First-principles data

## Ca3Ag2Cu intermetallic in Cmmm
PBEsol results
electron-phonon resistivity at 300 K: 12.1 uOhm cm

## LaY2In intermetallic in P4/mmm
PBEsol results
formation energy: -0.29 eV atom⁻¹

## MoPt intermetallic in Amm2
r2SCAN results
softest optical mode frequency at q = 0 (negative if unstable): 114.8 cm^-1

## magnesium platinum gallium germanide Mg4Pt2GaGe in P-6m2
SevenNet-l3i5 (machine-learned potential) results
elastic modulus C44: 15.68 GPa
Poisson's ratio (Hill): 0.394
speed of sound (longitudinal, polycrystalline): 3.835 km s⁻¹
polycrystalline transverse sound velocity: 1.607 km s⁻¹
Debye temperature from elastic constants: 206.2 K

## cadmium magnesium selenide CdMg2Se3 in Immm
DD-r2SCANH results
calculated direct gap E_g,dir: 2.089 eV

## Ba2MgB2O6 in R-3m
HISS results
calculated energy gap: 7.59 eV

## Mo2AuC in R-3m, on the lattice of Nb2AuC
r2SCAN results
calculated energy gap: 0.00 eV

## titanium platinum silicide TiPtSi in F-43m, at 4 gigapascals
LDA (VWN) results
calculated energy gap: 0.88 eV